First-principles data

At the r2SCAN meta-GGA level, rhombohedral CoAg (R-3m, rhombohedral) (+0.8% biaxial strain parallel to (0001)) shows a DOS near E_F (about ±0.2 eV) of 0.534 states/eV per atom, a Fermi velocity averaged over the Fermi surface of 5.339 10⁵ m/s, a near-E_F spin polarization of -52.86 %, a largest local magnetic moment (spin contribution) of 2.062 μB, an orbital moment m_orb of the most strongly magnetic element of 0.106 μB and an E_strain of 2.008 meV/atom.